Calculated properties

Formula  Symmetry  Case  Theory  Remark  Result  measured
hexagonal boron nitride  -  (0001)-plane biaxial strain: -3%  non-SCC DFTB+LJ (tight binding)  doubtful  orientationally averaged effective hole mass (harmonic average) 0.841 m₀  -
zinc-blende boron phosphide  -  -0.5% [111] uniaxial strain  PBE+D3(BJ)  -  total (electronic + ionic) dielectric constant 9.3  unstrained BP (zincblende, F-43m): static permittivity = 11 (300 K)
Ru1 Ta1  P4/mmm, No. 123  +2.4% [100] uniaxial strain  MS2  -  near-Fermi-level density of states (DOS, window half-width ≈ 0.2 eV) 1.022 states/eV per atom; average vF 4.645 10⁵ m/s  -
NbCo6Ge6  P6/mmm  -  PBEsol  -  computed bandgap energy 0.00 eV  -
Pb1 Si1 Sn2  P-4m2, No. 115  -  LDA  -  formation energy from the elements 0.20 eV atom⁻¹  -
Ba3 O9 Ti2 Zr1  Amm2, No. 38  (001)-plane biaxial strain: +2%  r2SCAN  -  lattice parameter along the a axis 4.162 angstrom; b lattice parameter 5.863 angstrom; cell parameter along the c axis 17.09 angstrom; density 5.918 g/cm^3; average nearest-neighbor distance 2.141 angstrom; shortest bond length from Ti to its first coordination sphere 1.881 angstrom  -
rock-salt bismuth monoselenide  -  -  PET-OMat-S (machine-learned potential)  -  shear modulus (VRH average) 14.63 GPa; Young's modulus (Voigt–Reuss–Hill average) 41.17 GPa; elastic stiffness constant C11 162.0 GPa; elastic stiffness constant C12 29.78 GPa; elastic stiffness constant C44 1.25 GPa; Hill-averaged Poisson ratio 0.407  -
Cu2 Ga1 In1 S4  I-4, No. 82  -  LDA  -  volume per atom 19.1 Å3/atom  -
Cu2Ga2HfSnO8  Imm2  -  SevenNet-l3i5 (machine-learned potential)  -  wavenumber of the lowest-lying optical phonon at the Brillouin zone centre (negative if imaginary) 56.29 1/cm  -
C3 Ge2 Pb1 Si4  P3m1, No. 156  -  r2SCAN  -  volume per atom 15.1 Å3/atom  -
Al2 Bi1 Lu1 O6  R3, No. 146  (0001)-plane biaxial strain: +1.2%  mBJ  -  orientationally averaged effective hole mass (harmonic average) 1.708 m₀  -
iron(II) chloride  -  nanosheet  revPBE  -  formation energy from the elements -0.83 eV atom⁻¹  -